Calculated properties

With DD-PBE0 on HSE06 geometries, we obtain for a nearest-neighbor Mg_Si–F_i pair in 4H-carborundum (4H polytype, charge +1, spin 1, on the quasi-cubic site of Si, about Cs symmetry, nucleus: C with 4 Si at 1.88 to 1.90 Å, 2.82 Å from the atom with the most spin, mean of 2 alike) a ¹³C isotropic hyperfine parameter a_iso of 5.87 MHz, a dipolar ¹³C hyperfine coupling constant T (A∥ = a_iso + 2T) of 3.49 MHz and a spin density integrated over the atom's Voronoi cell of 0.060 electrons.
Calculations on the point defect Be_C in cubic diamond (carbon) (charge +1, spin 3/2, about Td symmetry, nucleus: C with 4 C at 1.53 to 1.55 Å, 3.9 Å from the atom with the most spin, mean of 12 alike) with PBEsol on HSE06 geometries yield a ¹³C isotropic hyperfine parameter a_iso of 3.28 MHz, a dipolar ¹³C hyperfine coupling constant T (A∥ = a_iso + 2T) of 1.48 MHz and a spin density integrated over the atom's Voronoi cell of 0.034 electrons.